Computed values

- YAuIn (P31m), neutral antisite Y on the In sublattice, 27-atom cell, from the pure elements: MACE-MPA-0 (machine-learned potential) ΔE_f 0.50 eV